Calculated properties

Crystal; Case; Functional; Remark; In 1s binding energy shift in the initial-state approximation, relative to the In mean in the pristine film [eV]; ΔEB(In 1s, initial state) with respect to the same site in the defect-free cell [eV]
amorphous indium gallium zinc oxide with an atomic ratio of In:Ga:Zn = 5:1:3; "In atom (bonded to 5 O and 1 H; to 6 O without the defect; 2.18 Å from the defect) at an O vacancy holding one H (charge +1; as H on metal; the missing O was bonded to 2 In and 2 Zn; nearest metals Zn at 1.8 Å, In at 2.2 Å, In at 2.2 Å, Zn at 2.9 Å and Zn at 3.5 Å)"; r²SCAN; "not checked against measurements; a learned potential made the glass; without the cell's charged background, about 0.2 eV higher per unit of positive charge; with the core hole its sign may differ"; 0.28; 0.49
non-crystalline In-Zn oxide of metal composition In:Zn = 1:1; "In atom (bonded to 4 O and 1 H; to 5 O without the defect; 1.99 Å from the defect) at an O vacancy holding one H (charge +1; as H on metal; the missing O was bonded to 2 In and 2 Zn; nearest metals Zn at 1.9 Å, In at 2.1 Å, In at 2.2 Å, Zn at 2.3 Å and Zn at 3.0 Å)"; r²SCAN; "not checked against measurements; a learned potential made the glass; without the cell's charged background, about 0.2 eV higher per unit of positive charge; with the core hole its sign may differ"; 0.21; 0.45
amorphous In-Ga oxide (In:Ga = 1:2); "In atom (bonded to 5 O; to 6 O without the defect; 3.32 Å from the defect) at an O vacancy (charge 0; the missing O was bonded to 1 In and 2 Ga; nearest metals In at 1.7 Å, Ga at 1.8 Å, Ga at 2.8 Å, Ga at 3.1 Å and In at 3.3 Å)"; r²SCAN; "not checked against measurements; a learned potential made the glass; includes a lasting rearrangement of the glass; with the core hole its sign may differ"; -0.19; -0.36
amorphous indium gallium zinc oxide with an atomic ratio of In:Ga:Zn = 3:2:1; "In atom (bonded to 5 O; 3.95 Å from the defect) at interstitial H (charge +1; as a hydroxyl; nearest metals Zn at 2.4 Å, In at 2.5 Å, Zn at 2.5 Å, Ga at 2.6 Å and Zn at 2.7 Å)"; r²SCAN; "not checked against measurements; a learned potential made the glass; without the cell's charged background, about 0.2 eV higher per unit of positive charge; with the core hole its sign may differ"; 0.47; 0.04
In₂O₃ in the amorphous phase; "In atom (bonded to 6 O; 3.51 Å from the defect) at an O vacancy (charge +2; the missing O was bonded to 4 In; nearest metals In at 2.1 Å, In at 2.3 Å, In at 2.6 Å, In at 2.7 Å and In at 3.3 Å)"; r²SCAN; "not checked against measurements; a learned potential made the glass; without the cell's charged background, about 0.2 eV higher per unit of positive charge; with the core hole its sign may differ"; -0.40; -0.01
non-crystalline In-Zn oxide of metal composition In:Zn = 1:2; "In atom (bonded to 5 O; 2.51 Å from the defect) at interstitial H (charge -1; as a hydroxyl; nearest metals Zn at 2.4 Å, Zn at 2.4 Å, Zn at 2.4 Å, Zn at 2.4 Å and In at 2.5 Å)"; r²SCAN; "not checked against measurements; a learned potential made the glass; it may ionize in a larger cell; metals trap two of the electrons, and in HSE06 such forms are almost never as stable as charge +1; without the cell's charged background, about 0.2 eV higher per unit of positive charge; with the core hole its sign may differ"; 0.12; 0.10
amorphous In-Ga-Zn oxide (In:Ga:Zn = 1:4:1); "In atom (bonded to 5 O; 3.37 Å from the defect) at interstitial H (charge -1; as H on metal; nearest metals Ga at 1.6 Å, Zn at 2.7 Å, Ga at 3.1 Å, Ga at 3.2 Å and Zn at 3.3 Å)"; r²SCAN; "not checked against measurements; a learned potential made the glass; usually not the lowest form at this charge; without the cell's charged background, about 0.2 eV higher per unit of positive charge; with the core hole its sign may differ"; -0.18; -0.04
non-crystalline In-Zn oxide of metal composition In:Zn = 1:3; "In atom (with a share of the trapped electrons; neighbours O at 2.15, 2.18, 2.33 and 2.50 Å; H at 2.40 Å; nearest metal Zn at 2.94 Å; 1.75 Å from the defect) at an O vacancy holding one H (charge -1; as H on metal; the missing O was bonded to 1 In and 3 Zn; nearest metals In at 1.7 Å, Zn at 1.9 Å, Zn at 2.0 Å, Zn at 2.2 Å and Zn at 3.1 Å)"; r²SCAN; "not checked against measurements; a learned potential made the glass; it may ionize in a larger cell; metals trap two of the electrons, and in HSE06 such forms are almost never as stable as charge +1; without the cell's charged background, about 0.2 eV higher per unit of positive charge; with the core hole its sign may differ"; 0.13; 0.16